First-principles data

| crystal | space group | case | functional | remark | critical engineering shear strain at the stress peak [%] |
|---|---|---|---|---|---|
| aluminum oxide | R-3c, No. 167 | corundum-type structure, in shear on (11-20) along [1-100], other stresses relaxed | PBEsol | not checked against measurements; in r2SCAN an instability sets in before the peak | 17.5 |
| ruthenium aluminide | Pm-3m, No. 221 | in shear on (123) along [11-1], other stresses relaxed | PBEsol | not checked against measurements; in r2SCAN an instability sets in before the peak | 25.8 |
| tantalum metal | Im-3m, No. 229 | in shear on (110) along [1-10], other stresses relaxed | PBEsol | not checked against measurements; the functionals may not fail in the same way | 30.3 |
| LiTaO3 | R3c | LiNbO3-type structure, in shear on (0001) along [1-100], other stresses relaxed | r2SCAN | not checked against measurements | 14 |
| LN | R3c, No. 161 | LiNbO3-type structure, in shear on (0001) along [-1100], other stresses relaxed | PBEsol | not checked against measurements | 17.5 |
| Si | Fd-3m | in shear on (110) along [001], other stresses relaxed | RPBE | not checked against measurements | 28 |
| cobalt disilicide | Fm-3m, No. 225 | fluorite-type structure, in shear on (001) along [110], other stresses relaxed | PBEsol | not checked against measurements; in r2SCAN an instability sets in before the peak | 35 |
| boron nitride | F-43m, No. 216 | in shear on (111) along [1-10], other stresses relaxed | r2SCAN | not checked against measurements | 28.9 |
| zinc(II) oxide | P6_3mc, No. 186 | wurtzite structure, in shear on (0001) along [1-100], other stresses relaxed | PBEsol | not checked against measurements | 33.3 |
| gallium(III) arsenide | F-43m, No. 216 | in shear on (110) along [001], other stresses relaxed | RPBE | not checked against measurements | 28 |
| indium(III) phosphide | F-43m, No. 216 | in shear on (110) along [001], other stresses relaxed | PBEsol | not checked against measurements | 26.2 |
| nickel monoaluminide | Pm-3m, No. 221 | in shear on (110) along [1-11], other stresses relaxed | RPBE | not checked against measurements | 35 |